| Formula | Symmetry | Case | Functional | Remark | Result |
|---|---|---|---|---|---|
| fluorinated monoclinic HfO2(-111), with 18.3 F per nm² | - | surface O atom (bonded to 3 Hf; 3.2 Å below the adsorbate-free surface's top heavy atom; one of 2 alike) beside intact adsorbed Sn(NMe2)4, coverage 0.76 per nm² | HSE06 ΔSCF on r²SCAN+rVV10 geometries | its lab check passed, but had no case like this; the surface is metastable, as it has a lower form; a bond of the surface opens | core-level O 1s binding energy (from the vacuum level of the adsorbate-free surface, calibrated to one measured line) 537.68 eV; core-level O 1s binding-energy shift (relative to the substrate's own line) -0.26 eV |
| unsaturated three-coordinated C with three C back-bonds close to the interface of SiO2 on diamond(111) | - | 0.9 Å into the diamond from interface 2 | HISS | one site in one model; shallow levels aren't counted | stable charge with the Fermi level at the VBM of diamond 1 e; stable charge with the Fermi level at the CBM of diamond -1 e |
| Ge(111) covered by 1 ML F (one per top Ge atom) | - | etch step (*Ge)3GeF + Cl2(g) → (*Ge)2GeClF + *GeCl (Cl2 breaking the Ge-Ge back bond), simulation cell with a 1.25 nm² cross-section parallel to the surface | HSE06-D3(BJ)//r²SCAN+rVV10 | not checked against measurements; a ligand bridges two atoms, which the equation doesn't show; other bonds change too | reaction energy (from the separated reactants to the product) -0.77 eV |
| titanium disilicide | Cmcm, No. 63 | vacancy-mediated Fe diffusion, Ti-site substitution plus Ti vacancy, a < c < b cell convention | PBEsol on r²SCAN geometries | not checked against measurements; an upper bound; activation energies built on it missed their lab check | migration barrier (along [100]) 4.02 eV; upper bound on the migration barrier (within the (010) plane) 4.44 eV; top of the highest hop in which the guest moves (above the lowest guest-vacancy pair) 3.01 eV |
| amorphous InGaZnO4 with 6.9 OH per nm² | - | Si atom (in Cl2Si; bonded to 2 Cl, and to 2 O of the surface) of the adsorbed product of the step O-H* + O-SiCl3* → (O)2SiCl2* + HCl (earlier: SiCl4 binds at O-H and loses Cl as HCl), coverage 0.86 per nm² | PBEsol ΔSCF on r²SCAN+rVV10 geometries | its lab check passed, but had no case like this; one small patch, and a learned potential made the glass; the surface is metastable, as it has a lower form; the product may have lower forms | core-level Si 2p3/2 binding energy (from the vacuum level of the adsorbate-free surface, calibrated to one measured line) 107.18 eV |
| aqueous-phase [WO(C6H6O7)(OH)(H2O)] | - | distorted octahedral, doublet, ligand bound by 1 alcohol OH and 2 carboxyl O, protonated at carboxyl O and coordinated alcohol O; ligand, in any protonation state: citrate | ωB97M-V/SMD//B3LYP-D4 with no outer waters | - | lowest Wiberg bond order from W to the ligand's carboxyl O 0.48; highest Wiberg bond order from W to the ligand's carboxyl O 0.59; Wiberg bond order from W to the ligand's alcohol OH 0.20; Wiberg bond order from W to oxo 1.83; Wiberg bond order from W to hydroxide 0.78; Wiberg bond order from W to water 0.40 |
| SiClI* → SiI* + Cl* on the Mo/Si-terminated (110) surface of tetragonal MoSi2 | - | - | RPBE//rev-vdW-DF2 | not checked against measurements | reaction energy (each species adsorbed separately) -0.22 eV |
| the reaction AlH(CH3)2* → AlH(CH3)* + CH3* on Al-terminated RuAl(100) precovered with 1.9 chd per nm² | - | 1.61 nm² cell, chd: 1,3-cyclohexadiene | r²SCAN+rVV10//rev-vdW-DF2 | the same calculation in rev-vdW-DF2 missed its lab check on clean surfaces' barriers; the clean surface's cell may differ in width | energy of the transition state less that on the clean surface, both relative to the gas 0.29 eV |
| isolated slab with 8 metal-atom layers built from bulk non-polar Pbcn Hf0.5Zr0.5O2 in the (011) orientation | - | hkl relative to a 4.9 Å × 5.7 Å × 5.2 Å cell, alternating Hf and Zr cation planes, each surface covered with 2 H2O per 38 Å² cell | r²SCAN+rVV10 | not checked against measurements; it may have no barrier to the lower form; only metastable | energy relative to the bulk monoclinic (P21/c) phase and free H2O at 0 K 262.8 meV per cation; energy above the lowest structure found for this film 64 meV per cation |
| MoS2 monolayer with 8.6 added Cl atoms/nm² | - | recoil ejection of MoCl5 from the surface, single 1.24 eV recoil event, entire MoCl5 fragment knocked perpendicularly away from the surface, initially held by 1 Mo–S bond with its Mo atom 1.66 Å lower than the highest atom, lateral cell area 1.40 nm², 0 K | r²SCAN molecular dynamics | - | gain in potential energy (at 810.12 fs) 0.82 eV; gain in potential energy (at 958.75 fs) 0.86 eV |
| 4H-carborundum | - | Re dopant on a Si site (Re_Si), 4H polytype, charge +1, spin 1, on the quasi-cubic site of Si, about C3v symmetry, nucleus: Re with 4 C at 1.97 to 1.99 Å, part of the defect and with the most spin | HSE06 | - | net spin on the atom (in its Voronoi cell) 1.433 electrons; net s spin on the atom (in its PAW sphere) 0.019 electrons; net p spin on the atom (in its PAW sphere) -0.001 electrons; net d spin on the atom (in its PAW sphere) 1.440 electrons |
| diamond (carbon) | - | Ti on a lattice site (Ti_C), charge +1, spin 1/2, about C1 symmetry, nucleus: C with 3 C at 1.46 to 1.53 Å and 1 Ti at 1.81 Å, 1.81 Å from the atom with the most spin, the lower in isotropic coupling's size of 2 such | r²SCAN on HSE06 geometries | in a test radical the isotropic part was over 25% off the all-electron value | isotropic ¹³C hyperfine coupling a 15.4 MHz; axial ¹³C hyperfine coupling b (A∥ = a + 2b) 14.0 MHz |